Calculated properties

Hf2Ir6B (Fm-3m); WC (remark: doubtful: it includes the strain energy of another functional's geometry); formation energy: -0.86 eV per atom
Sr6TiMnSn2O14 (Amm2, no. 38); BEEF-vdW (remark: doubtful: it includes the strain energy of another functional's geometry); formation energy: -2.58 eV per atom